Simulation summary

- 4H-SiC, point defect Bᵢ, net magnetization 1 μB (q = 0), 0 μB (q = -1): r2SCAN meta-GGA (remark: one charge is never the lowest (negative U); this method missed its lab check) (0/1−) thermodynamic transition level above the valence band edge 1.91 eV, (0/1−) thermodynamic transition level below the conduction band edge 0.69 eV
- sinoite (Si₂N₂O), point defect V_O, net magnetization 0 μB (q = 0), 1 μB (q = -1): HSE06 hybrid DFT (0/1−) thermodynamic transition level above the valence band edge 5.73 eV, (0/1−) thermodynamic transition level below the conduction band edge 0.87 eV
- wurtzite AlN (P63mc), B on Al's site next to O on N's site, in its lowest form at each charge: DD-r2SCAN (remark: not checked against measurements) (0/1−) thermodynamic transition level above the valence band edge 5.75 eV, pressure coefficient of ε(0/-1) − E_V 16 meV/GPa, rate of change with pressure of E_C − E_T for the (0/-1) level 28 meV/GPa
- Dy2O3 (Ia-3), interstitial Cl: G₀W₀@r2SCAN + r2SCAN relaxation energies (remark: a lower state may be missing; the guest may have taken a host atom's site; a charge may not be stable; the host's gap may be too narrow; the carriers probably lie mostly on the host's atoms; not converged with the cell's size; not checked against measurements; 4f levels left out) (1+/0) thermodynamic transition level above the valence band edge 1.68 eV, (0/1−) thermodynamic transition level above the valence band edge 1.43 eV
- scandium aluminum nitride (ScAl₇N₈) (Cm), point defect Fe_Al, ordered-alloy cell, site 2a, N coordination number 4, mean interatomic distance to these N atoms 1.91 Å: r2SCAN with HSE06 band edges (remark: less sure for a partly filled d or f shell; the host's gap may be too narrow; this method missed its lab check) (2+/1+) thermodynamic transition level above the valence band edge 0.60 eV, (2+/1+) thermodynamic transition level below the conduction band edge 4.75 eV, (1+/0) thermodynamic transition level above the valence band edge 1.05 eV, (1+/0) thermodynamic transition level below the conduction band edge 4.30 eV, (0/1−) thermodynamic transition level above the valence band edge 3.52 eV, (0/1−) thermodynamic transition level below the conduction band edge 1.82 eV
- Bi_S defect in a free-standing 1T-HfS₂ monolayer: rev-vdW-DF2 (remark: such values missed their lab check) (2+/1+) thermodynamic transition level above the valence band edge 0.26 eV, (2+/1+) thermodynamic transition level below the conduction band edge 0.96 eV, CTL (+2/+1) w.r.t. vacuum -6.26 eV, (1+/0) thermodynamic transition level above the valence band edge 0.77 eV, (1+/0) thermodynamic transition level below the conduction band edge 0.45 eV, CTL (+1/0) w.r.t. vacuum -5.74 eV
- gallium nitride (GaN), point defect Rh_Ga, net magnetization 1 μB (q = +1), 2 μB (q = 0): r2SCAN meta-GGA (remark: this method missed its lab check) (1+/0) thermodynamic transition level above the valence band edge 1.08 eV, (1+/0) thermodynamic transition level below the conduction band edge 1.29 eV
- hexagonal La₂O₃ (P3̄m1), point defect Y_La, net magnetization 0 μB (q = 0), 1 μB (q = -1): r2SCAN meta-GGA (remark: one charge would lose its carrier to a band; the host itself traps this carrier about as well; this method missed its lab check) (0/1−) thermodynamic transition level above the valence band edge 4.33 eV, (0/1−) thermodynamic transition level below the conduction band edge -0.10 eV
- C on Se's site beside a vacancy of Se in the same plane in free-standing monolayer 2H-WSe2: HSE06 hybrid DFT (remark: such values missed their lab check) (1−/2−) thermodynamic transition level above the valence band edge 2.13 eV, (1−/2−) thermodynamic transition level below the conduction band edge -0.05 eV, CTL (-1/-2) w.r.t. vacuum -3.35 eV
- Ru_Pt defect in a free-standing 1T-PtSe₂ monolayer: r2SCAN+rVV10 (remark: such values missed their lab check) (1−/2−) thermodynamic transition level above the valence band edge 2.07 eV, (1−/2−) thermodynamic transition level below the conduction band edge -0.49 eV, CTL (-1/-2) w.r.t. vacuum -3.88 eV
- α-Al2O3 (R-3c), interstitial Ni: G₀W₀@r2SCAN + r2SCAN relaxation energies (remark: a lower state may be missing; less sure for a partly filled d or f shell; an unsure finite-size correction; the carriers may be the host's own; a charge may not be stable; the host's gap may be too narrow; not converged with the cell's size; not checked against measurements) (4+/3+) thermodynamic transition level above the valence band edge 0.94 eV
- quartz (SiO₂) (P3₂21), point defect Nb_Si, net magnetization 1 μB (q = 0), 2 μB (q = -1): DD-r2SCAN (0/1−) thermodynamic transition level above the valence band edge 8.25 eV, (0/1−) thermodynamic transition level below the conduction band edge 2.33 eV
- interstitial vanadium inside the layer in free-standing monolayer 2H-MoSe2: HSE06 hybrid DFT (remark: such values missed their lab check) (1+/0) thermodynamic transition level above the valence band edge 0.97 eV, (1+/0) thermodynamic transition level below the conduction band edge 1.00 eV, CTL (+1/0) w.r.t. vacuum -4.75 eV
- monoclinic ZrO₂ (P2₁/c), point defect C_O, Wyckoff 4e, neighbour shell 3 × Zr + 1 × O, d_avg = 2.21 Å: r2SCAN with HSE06 band edges (remark: the host's gap may be too narrow) (1−/2−) thermodynamic transition level above the valence band edge 3.34 eV, (1−/2−) thermodynamic transition level below the conduction band edge 1.86 eV
- substitutional Hf on the Te site in freestanding 2H-MoTe₂ monolayer: r2SCAN+rVV10 with spin–orbit coupling (remark: such values missed their lab check) (1+/0) thermodynamic transition level above the valence band edge -0.12 eV, (1+/0) thermodynamic transition level below the conduction band edge 1.16 eV, CTL (+1/0) w.r.t. vacuum -5.07 eV
- N on Si's site in free-standing monolayer WSi2N4: HSE06 hybrid DFT (remark: an unsure charge correction; such values missed their lab check) (1−/2−) thermodynamic transition level above the valence band edge 2.25 eV, (1−/2−) thermodynamic transition level below the conduction band edge 0.39 eV, CTL (-1/-2) w.r.t. vacuum -3.23 eV